DFT results

Compound & System & Theory & Remark & d(P–Ga) at the TS (bond formed) [Å] & d(H–As) at the TS (bond formed) [Å] & Transition-state interatomic distance of the P–H bond broken in the reaction [Å] & Lower bound on the TS imaginary frequency [1/cm] \\
\hline
clean In0.5Ga0.5As(110) & reaction PH3(g) → PH2* + H* (dissociative adsorption; PH2 goes to the Ga atom and H to the As atom) at two bonded surface atoms (bare Ga and bare As), 1.46 nm² cell & r2SCAN+rVV10 & one random arrangement of the alloy & 2.37 & 1.73 & 1.84 & 850 \\